DFT results

| compound | case | theory | remark | E_c (intrinsic, max. path slope, forward) [MV/cm] | intrinsic coercive field from the maximum slope of the switching path, backward [MV/cm] |
|---|---|---|---|---|---|
| wurtzite Al0.75Sc0.25N containing 16.7 at.% yttrium relative to total cations | (0001) film, 0% biaxial strain, Al28Sc12Y8N48 SQS cell, homogeneous polarization switching via the h-BN-like structure | r²SCAN | the same calculation in r2SCAN+rVV10 missed its lab check; real films switch at far lower fields | 22.7 | 23.6 |
| magnesium-doped ZrO2 in the polar Pca2_1 phase, Mg on 3.12% of cation sites with compensating V_O on 1.56% of O sites | +2% biaxially strained (111) film, disorder represented by a single Zr31MgO63 SQS, concerted polarization flip via Pbcm as the oxygens pass between cations from one side of their plane to the other | r²SCAN+rVV10 | this method missed its lab check; real films switch at far lower fields | 15.1 | 13.9 |
| polar orthorhombic (Pca21) ZrO2 with Ca on 3.12% of the cation sites and compensating vacancies on 1.56% of the O sites | (111) film at -1% biaxial strain, one quasi-random Zr31CaO63 cell, uniform polarization reversal through the tetragonal structure | r²SCAN+rVV10 | this method missed its lab check; real films switch at far lower fields | 7.8 | 6.0 |
| wurtzite AlN with B on 8.33% of the cation sites and Lu on 8.33% of the cation sites | stress-free, one quasi-random Al40B4Lu4N48 cell, uniform polarization reversal through the layered hexagonal structure | GGA-PBEsol | the same calculation in r2SCAN+rVV10 missed its lab check; real films switch at far lower fields | 26.4 | 28.5 |
| polar orthorhombic (Pca21) Hf0.5Zr0.5O2 with Ce on 6.25% of the cation sites | (001) film at -3% biaxial strain, one quasi-random Hf15Zr15Ce2O64 cell, uniform polarization reversal with oxygen crossing the cation planes, through Pbcm | r²SCAN+rVV10 | this method missed its lab check; real films switch at far lower fields | 24.1 | 18.3 |
| HfO2:(Lu,Nb) in the polar Pca2₁ phase, on 3.12% and 3.12% of cation sites respectively | stress-free, one SQS (Hf30LuNbO64), homogeneous switching, polar layers become spacers and spacers become polar | r²SCAN+rVV10 | this method missed its lab check; another path to the same state is lower; real films switch at far lower fields | 16.1 | 16.4 |
| Zn/Si co-substituted wurtzite AlN with cation-site fractions of 8.33% Zn and 8.33% Si | (0001) film, +1% biaxial strain, Al40Zn4Si4N48 SQS cell, homogeneous polarization switching via the h-BN-like structure | r²SCAN+rVV10 | this method missed its lab check; real films switch at far lower fields | 35.5 | 36.0 |
| barium-doped ZrO2 in the polar Pca2_1 phase, Ba on 3.12% of cation sites with compensating V_O on 1.56% of O sites | 0% biaxially strained (001) film, disorder represented by a single Zr31BaO63 SQS, concerted polarization flip via Pbcm as the oxygens pass between cations from one side of their plane to the other | r²SCAN+rVV10 | this method missed its lab check; real films switch at far lower fields | 15.0 | 14.3 |
| wurtzite GaN with B on 4.17% of the cation sites | (0001) film at +3% biaxial strain, one quasi-random Ga46B2N48 cell, uniform polarization reversal through the layered hexagonal structure | r²SCAN | the same calculation in r2SCAN+rVV10 missed its lab check; real films switch at far lower fields | 35.8 | 35.9 |
| polar orthorhombic (Pca21) Hf0.5Zr0.5O2 with Sn on 6.25% of the cation sites and uncompensated vacancies on 1.56% of the O sites | stress-free, one quasi-random Hf15Zr15Sn2O63 cell, uniform polarization reversal with oxygen crossing the cation planes, through Pbcm | GGA-PBEsol | the same calculation in r2SCAN+rVV10 missed its lab check; real films switch at far lower fields | 14.6 | 15.1 |
| wurtzite Al0.67Sc0.33N containing 12.5 at.% yttrium relative to total cations | unstressed, one Al26Sc16Y6N48 SQS, uniform polarity inversion across the flat-layer hexagonal state | r²SCAN | the same calculation in r2SCAN+rVV10 missed its lab check; real films switch at far lower fields | 13.2 | 12.9 |
| charge-compensated V-doped polar orthorhombic HfO2 (Pca2_1) with V on 12.5% and vacancies on 3.12% of the cation sites | unstressed, one Hf27V4O64 SQS, uniform polarization inversion, SA-type oxygen displacement across the cation planes, Pbcm structure on the path | LDA | the same calculation in r2SCAN+rVV10 missed its lab check; real films switch at far lower fields | 17.4 | 25.2 |